DFT results

r²SCAN run on RhSbO4 in Pnc2 finished: Bader volume averaged over Rh sites = 11.8 Å^3, Bader volume averaged over Sb sites = 9.1 Å^3, Bader volume averaged over O sites = 11.3 Å^3
r²SCAN run on Zn2PdBa2 in C2/m finished: R(450 nm) = 46 %, R(550 nm) = 58 %, R(633 nm) = 64 %, R(650 nm) = 64 %
r²SCAN run on In2Cu3Pt3 in Pmmm finished: ε2^inter(0.5 eV) = 110, ε2^inter(0.75 eV) = 55, ε2^inter(1 eV) = 38, ε2^inter(1.25 eV) = 27, ε2^inter(1.5 eV) = 22, ε2^inter(2 eV) = 16
r²SCAN run on EuH2SiO4 in I-42d finished: electron occupation of the 5d subshell per europium atom = 0.7, occupied Eu 5d band centre relative to the VBM = -7.14 eV, electron occupation of the 4f subshell per europium atom = 7.0, occupied Eu 4f band centre relative to the VBM = -0.09 eV, electron occupation of the 1s subshell per hydrogen atom = 0.4, occupied H 1s band centre relative to the VBM = -11.03 eV
r²SCAN run on CaPd2 in P63/mmc finished: worst-axis resistivity scaling figure of merit ρ0 × λ = 36.3 ×10⁻¹⁶ Ω m²
r²SCAN run on Ni2AgAl3 in P4/mmm finished: C_abs/V of a small sphere in water (400–700 nm) = 16 μm²/μm³, C_abs/V of a small sphere in water (700–1350 nm) = 8.4 μm²/μm³
HSE run on sigma-dinickel diphosphate finished: calculated band gap = 5.4 eV
r²SCAN run on Ir3AcBa4O12 in C2/m finished: E_f = -2.2 eV per atom
r2SCAN+U run on BaMnPO4F2 in P21/c finished: Bader volume averaged over Ba sites = 23.5 Å^3, Bader volume averaged over Mn sites = 7.7 Å^3, Bader volume averaged over P sites = 2.8 Å^3, Bader volume averaged over O sites = 14.6 Å^3, Bader volume averaged over F sites = 13.0 Å^3
r²SCAN run on Ca2Pt4InGe3 in P-4m2 finished: electronic DOS at the Fermi energy = 0.44 per eV per atom
r²SCAN run on Yb2Na2B2TeO10 in P21/c finished: shortest B–O bond length = 1.34 Å, shortest Te–O bond length = 1.90 Å, shortest Yb–O bond length = 2.17 Å, shortest Na–O bond length = 2.31 Å
r²SCAN run on Au4Sc in I4/m finished: Re εr at 633 nm wavelength = -0.93, absorptive part ε2 of the complex permittivity for 633 nm light = 27